DFT results

HISS+SOC gives a neutral O interstitial (Oᵢ) in orthorhombic W₂S₃Se (Imm2) (24-atom cell) a theoretical maximum gap around the Fermi energy of 0.782 eV and a theoretical energy of the lowest unoccupied state relative to the highest occupied state of 0.782 eV.

HSE06 gives a neutral Hg vacancy (VHg) in rhombohedral BeHgS₂ (R3m) (28-atom cell) a theoretical maximum gap around the Fermi energy of 1.792 eV and a theoretical energy of the lowest unoccupied state relative to the highest occupied state of 0.000 eV.